First-principles data

compound & case & functional & remark & molecular adsorption energy, E(surface + molecule) − E(surface) − E(molecule) [eV] \\
\hline
dehydrated surface of amorphous SiO$_{2}$ bearing strained, exposed Si centers and 1.4 free OH groups per square nanometer & B2H6 adsorbed, 1.45 nm² cell & optB88-vdW//r²SCAN+rVV10 & not checked against measurements; one patch of a glass that a learned potential made; the slab has a lower form & -0.52 \\
clean tungsten (110) surface & MoOCl4 adsorbed on a full inhibitor layer of acetylacetone (enol) (bound by Hacac → C5H7O2* + ½ H2; 2.7 per nm²), less one molecule per cell,, 1.48 nm² cell & rev-vdW-DF2//r²SCAN+rVV10 & not checked against measurements & -5.42 \\
amorphous HfO2 with 6.7 OH per nm², carrying the product of O-H* + Ru(EtCp)2 → O-Ru(EtCp)* + EtCpH & H2 adsorbed, 1.19 nm² cell & rev-vdW-DF2//r²SCAN+rVV10 & not checked against measurements; one patch of a glass that a learned potential made; the adsorbed molecule has a nearly broken bond; the reference surface relaxed to a lower form & -0.17 \\
clean ruthenium (0001) surface & (cyclopentadienyl)tris(dimethylamido)hafnium adsorbed on a full inhibitor layer of methanethiol (bound by MeSH → CH3S* + ½ H2; 6.3 per nm²), less one molecule per cell,, 1.57 nm² cell & optB88-vdW//r²SCAN+rVV10 & not checked against measurements & -0.88 \\
amorphous Si$_{3}$N$_{4}$ surface with 4.3 NH$_{2}$ nm⁻² and 4.3 NH nm⁻² & MoO2Cl2 adsorbed on a full inhibitor layer of butanoic acid (bound by nPrCOOH + NH2* → C4H7O2* + NH3; 4.3 per nm²), less one molecule per cell,, 1.16 nm² cell & rev-vdW-DF2//r²SCAN+rVV10 & not checked against measurements; one patch of a glass that a learned potential made; the slab has a lower form & -0.66 \\
a-Al$_{2}$O$_{3}$ slab with 7.2 surface OH per nm² & MoCl5 adsorbed on a full inhibitor layer of iodoethane (bound by EtI + H* → C2H5* + HI; 4.5 per nm²), less one molecule per cell,, 1.11 nm² cell & r²SCAN+rVV10 & not checked against measurements; a better pose may have been missed; one patch of a glass that a learned potential made; the slab has a lower form & -0.72 \\